## Ga₆Se₅S (Cm), nanosheet, thickness 1 layer
PBEsol+D3(BJ) results
remark: doubtful
EA: 3.66 eV

## K₄Mg₄As₂BiSb (I4mm)
r²SCAN+SOC results
enthalpy of mixing ΔH_mix from the P4mm end members K₂Mg₂AsBi and K₂Mg₂AsSb: 0.478 meV atom⁻¹

## MoV₅ (Cmmm)
PET-MAD-S 1.6 (machine-learned potential) results
average volume per atom: 13.9 Å³/atom

## Hg₄CdSSe₄ (I4̄m2)
DFT-PBEsol results
remark: without LO-TO splitting
highest-frequency Γ mode without LO–TO splitting: 232 cm⁻¹

## Pd₂LaF₈ (C2/m), nickel at the palladium position (Ni_{Pd}), 1 in every 6 substituted
DFT (r2SCAN) results
cell length a: 7.990 Å
b-axis lattice constant: 7.795 Å
lattice constant c: 5.572 Å
doped-site bond distance d_avg, averaged over the 4 nearest neighbours: 1.926 Å
ΔV_atom/V_atom: -2.092 %

## YAgSe2 (P-3m1), (11-20) surface, 8.0 Å film
hybrid DFT (HSE06) results
computed smallest direct gap: 2.656 eV

## Zn₆HfSc₅ (Cmmm)
DFT-PBEsol results
average volume per atom: 17.8 Å³/atom

## AuBaGe (P6₃/mmc), neutral native germanium interstitial (Geᵢ), supercell size: 24 atoms, reference: pure elements
DFT-PBEsol results
remark: doubtful
ΔEf: 0.14 eV

## AlGa₇P₃As₅ (Cm), sulfur at the arsenic position (S_{As}) (site 4 of 5), 1 in every 10 substituted
hybrid DFT (HSE06) results
remark: doubtful: it includes the strain energy of another functional's geometry
energy of substitution: 0.78 eV

## Sn₄AuIr (P4/mmm), (101) facet, 15.0 Å slab
DFT-PBEsol results
DOS within ~0.2 eV of EF: 0.421 states/eV per atom

## full-Heusler AlFeCo₂, lithium at the cobalt position (Li_{Co}), with 6.25% lithium
DFT (r2SCAN) results
DOS within ~0.4 eV of EF: 0.363 states/eV per atom
spin polarization P close to the Fermi level: -4.49 %
total spin moment ms of the cell: 39.66 μ_B
max. atomic spin moment ms: 2.916 μ_B

## La2MnPd3Sb4 (C222)
PBEsol+DMFT results
remark: not the ground state
largest screened d-shell local moment in the paramagnetic phase: 3.508 μ_B
max. instantaneous d moment: 3.644 μ_B